Computed values

[TPSS] CuAu-ordered Ga2SbAs (P-4m2, no. 115) (remark: doubtful: it includes the strain energy of another functional's geometry): ΔE_mix vs. F-43m GaAs and F-43m GaSb = 31.05 meV atom⁻¹